Calculated properties

[r²SCAN-D4//ωB97X-D3(BJ)] reactant complex of the gas-phase ligand exchange TaCp(CO)4 + AlH3 → TaH(CO)4 + AlH2Cp, 2S+1 = 1 (remark: not checked against measurements): ΔH(298 K) relative to separated reactants = -44.0 kJ/mol
[r²SCAN+rVV10] tetragonal (P42/nmc) Hf0.25Zr0.75O2 with Mg on 3.12% of the cation sites and compensating vacancies on 1.56% of the O sites, stress-free, one quasi-random Zr24Hf7MgO63 cell: average effective coordination number of O = 3.4, mean bond distance of O to its bonded neighbours = 2.150 Å
[DFT (PBEsol)] monoclinic (P21/c) HfO2 supercell with 12.5 La atoms per 100 cation sites and 3.12 compensating vacancies per 100 O sites, with the dopants filling consecutive cation planes stacked along [001] of the polar phase, Hf28La4O62 supercell, cell shape and volume relaxed to zero stress (remark: not checked against measurements): mean electronic dielectric constant = 4.91
[HSE06 on r²SCAN+rVV10 geometries] zinc blende AlN with Mg on 6.25% of the cation sites and Mo on 2.08% of the cation sites, stress-free, one quasi-random Al44Mg3MoN48 cell (remark: not checked against measurements): VBM relative to wurtzite, aligned at the anions = 0.01 eV, conduction-band offset relative to the wurtzite phase, aligned at the anions = 0.26 eV
[r²SCAN-D4/SMD//B3LYP-D4 with no outer waters and a literature proton hydration energy] aqueous-phase deprotonation [Au(C3H4N2)(H2O)3]³⁺ → [Au(C3H4N2)(OH)(H2O)2]²⁺ + H⁺, ligand, in any protonation state: imidazole (remark: the same calculation in ωB97M-V/SMD missed its lab check; the method's mean absolute error on like measurements is 4.0 log units): −log₁₀ Ka (T = 25 °C) = -16.6
[r²SCAN on HSE06 geometries] θ-Al2O3 (space group C2/m), F on O's site next to interstitial H, charge +1, spin 1/2, on the O site with 3 Al at a mean 1.83 Å, about C1 symmetry, nucleus: O with 4 Al at 1.82 to 2.02 Å, 2.3 Å from the atom with the most spin (remark: this charge is never the stable one): ¹⁷O quadrupole coupling constant = -1.01 MHz, atomic spin population (Voronoi partitioning) = 0.021 electrons
[HSE06+D3(BJ)//r²SCAN+rVV10] a 4-atom Rh cluster on α-cristobalite SiO2(101) with 2.4 OSiMe3 and 2.4 OH per nm², lowest form found, unreacted with the surface (remark: the same calculation in r2SCAN+rVV10 missed its lab check; may include a change of the surface itself; an atom lies within the surface; rests on an intact structure that is metastable against reacting with the surface): binding energy relative to separate adsorbed clusters of 2 and 2 atoms (positive if bound) = 1.79 eV
[r²SCAN+rVV10] OH-covered monoclinic HfO2(-111) (2.3 terminal OH nm⁻², 2.3 bridging OH nm⁻²), band of the torsion of OH bonded to Hf (mixed with the Hf-O stretch of OH bonded to Hf; one mode per cell) at the reacting site before the step O-H* + InMe3 → O-InMe2* + CH4, computational cell 1.3 nm² in area: portion of the band attributable to the stated motion = 62 %
[collision-limit rate theory on PW6B95-D3(BJ)//ωB97X-D3(BJ)] exchange reaction Si(OCH3)4(g) + AlCl3(g) → SiCl(OCH3)3(g) + Al(CH3O)Cl2(g) (remark: not checked against measurements; no saddle was found, and the real rate may be far lower; the pair may be trapped as a complex): log10 of an upper bound on the high-pressure-limit rate coefficient in cm³ molecule⁻¹ s⁻¹ at 100 °C = -12.0, log10 of an upper bound on the high-pressure-limit rate coefficient in cm³ molecule⁻¹ s⁻¹ at 200 °C = -11.2, log10 of an upper bound on the high-pressure-limit rate coefficient in cm³ molecule⁻¹ s⁻¹ at 300 °C = -10.7, log10 of an upper bound on the high-pressure-limit rate coefficient in cm³ molecule⁻¹ s⁻¹ at 400 °C = -10.4
[r²SCAN+rVV10//rev-vdW-DF2] Ti(C6H6)2 on the Si-terminated (111) facet of TiSi2 (C54 structure) after preadsorption of 3.9 N(CH3)2 per nm², slab area 1.82 × 10⁻¹⁴ cm² per cell (remark: the same calculation in rev-vdW-DF2 missed its lab check on clean surfaces; it binds differently on the clean surface): coverage-induced change in adsorption energy from the clean surface (positive if weaker) = 0.57 eV
[HISS] H_i near the Al2SiO5/GaN(0001) interface, depth 2.8 Å in a-Al2SiO5 from interface 2 (N-face GaN (000-1) against Al2SiO5), coordinated by 1 O at q = +1, by 1 Al at q = -1, EF = E_VBM(GaN), H2-molecule reference (remark: one site in one model; its depth differs with its charge; not checked against measurements): formation energy (q = -1) = 3.56 eV
[DFT (PBEsol)] Si(100)-2×1 saturated with one OH and one H per dimer (OH groups aligned on one side of the row), band of the Si-H stretch of SiH bonded to three Si (one mode per cell) at the reacting site before the step O-H* + O-HfCl3* → (O)2HfCl2* + HCl (earlier: HfCl4 binds at O-H and loses Cl as HCl), computational cell 1.2 nm² in area: d_avg of the bonds involved in the stretching mode = 1.502 Å